Ti substituting for Al at the (211) twin boundary in θ-CuAl2, most stable site, one solute atom per 0.74 nm² by r2SCAN => closest Ti-Cu separation at the solute atom 2.64 angstrom, closest Ti-Al separation at the solute atom 2.66 angstrom, Bader charge of the Ti solute 1.21 e, on-site moment of the Ti solute by Hirshfeld population analysis 0.00 μB, Voronoi cell volume of the Ti solute 15.6 Å³